Computed values

DFT-LDA run on monoclinic HfTiGeSi3 (space group C2), (100) surface, film 8.7 angstroms in thickness (remark: doubtful: it includes the strain energy of another functional's geometry) finished: surface formation energy = 1.9 J m-2
RPBE run on rhombohedral Ru3HgC (space group R-3m) finished: computed bandgap energy = 0.0 eV
r2SCAN0 run on monoclinic Zn2SnSiN4 (space group Pc) finished: computed bandgap energy = 3.5 eV
HSE06@PBE run on monoclinic AsPS3 (space group P2_1/c), nanosheet, 4-layer finished: computed bandgap energy = 2.6 eV
r2SCAN meta-GGA run on monoclinic SiGe2N4 (space group P2_1/m), (010) surface, film 4.5 angstroms in thickness finished: computed bandgap energy = 0.8 eV
GGA-PBE run on W, film with its surfaces parallel to the (111) planes, ~7 Å thick, outermost W replaced by Au finished: density of states within about 0.2 eV of the Fermi energy = 0.920 states/eV per atom
GGA-PBE run on tetragonal Pb3ZrTi2O9 (space group P4mm), Li-on-Pb substitution (site 3 of 3), site fraction 1/6 finished: computed maximum gap around the Fermi energy = 1.969 eV, computed energy of the lowest unoccupied state relative to the highest occupied state = 0.000 eV
DFT-LDA run on monoclinic TiSn2S4Se2 (space group Cm), nanosheet, 2-layer (remark: doubtful) finished: E_vac − E_F = 6.1 eV
GGA-PBEsol run on C40 CrSi2 (space group P6_222), neutral Si-site vacancy, 27 atoms per supercell finished: avg. 1NN radial relaxation around the defect (+ outward, − inward) = -0.048 Å, maximum host-atom displacement = 0.206 Å
GGA-PBEsol run on MgO, film with its surfaces parallel to the (10-10) planes, ~12 Å thick, outermost Mg replaced by Zn finished: VBM depth below vacuum = 5.8 eV
DFT-LDA run on TaWS4 (space group Cm), sheet, 1 layer finished: cleaving energy = 0.4 J m-2
r2SCAN+rVV10 run on SnSi4Ge11 (space group Pm) finished: ΔE_f = 0.0 eV/atom
r2SCAN meta-GGA run on rock-salt MgSe (space group Fm-3m), (001) surface, film 10.9 angstroms in thickness finished: surface formation energy = 0.4 J m-2
PBE+D3(BJ) run on 2H-TaS2 (space group P63/mmc), Cl substituting for S, 6.25% Cl finished: density of states within about 0.4 eV of the Fermi energy = 0.527 states/eV per atom
MACE-MPA-0 (machine-learned potential) run on Cd3SSe2 (space group P-3m1), (10-10) surface, 13.6 Å film finished: surface formation energy = 0.3 J m-2
r2SCAN meta-GGA run on RhTe2 (space group Pa-3) finished: density of states within about 0.4 eV of the Fermi energy = 0.616 states/eV per atom